DFT results

oxygen vacancy near the a-Al2O3/a-SiO2 interface, d_int = 1.2 Å (in a-Al2O3, from interface #1) by HISS (remark: one site in one model; a metastable level in HSE06; includes a wider rearrangement of the stack; an unsure charge correction; a lower structure may be missing; the same calculation in HSE06 missed its lab check) -> transition level above valence band of amorphous Al2O3 (+2/+1) 5.20 eV